Computed values

When Eu2Si (Pnma) is calculated with r2SCAN, the real part of the dielectric constant at a wavelength of 633 nm is 10 and the absorptive part ε2 of the complex permittivity for 633 nm light is 15. We ran r²SCAN+U+rVV10 on Mn2NiCl6 (C2/m) and found that its average net Bader charge per Ni atom is 1.17 e, its average net Bader charge per Mn atom is 1.45 e and its average net Bader charge per Cl atom is -0.68 e. When CoLiC4O4 (P-43m) is calculated with r2SCAN, the r2SCAN Eg w/o SOC is 4.43 eV. We ran r2SCAN on NiMgLa (Pmma) and found that its average volume of lanthanum atoms by Bader partitioning is 25.5 Å3, its average volume of magnesium atoms by Bader partitioning is 12.2 Å3 and its average volume of nickel atoms by Bader partitioning is 30.0 Å3. When Er2CoGe2 (C2/m) is calculated with r2SCAN (remark: 4f levels left out), the calculated Eg is 0.00 eV. When SnTi9O20 (C2/m) is calculated with r2SCAN, the electron effective mass me* along the b direction is 1.5 mₑ, the electron effective mass at 29° from the normal to the ab plane is 2.2 mₑ and the effective electron mass at 2° to the [10−1] direction is 3.8 mₑ. We ran r2SCAN on Zn3AgBa2 (Fmmm) and found that its 5p-projected electron count per Ba site in the occupied bands is 6.0, its normalized first moment of the occupied Ba 5p projected density of states about EF is -14.05 eV, its 4d-projected electron count per Ag site in the occupied bands is 9.9, its normalized first moment of the occupied Ag 4d projected density of states about EF is -5.03 eV, its 3d-projected electron count per Zn site in the occupied bands is 10 and its normalized first moment of the occupied Zn 3d projected density of states about EF is -7.43 eV. When Fe2MnLa2 (C2/m) is calculated with r2SCAN, the V/N is 22.4 Å3/atom.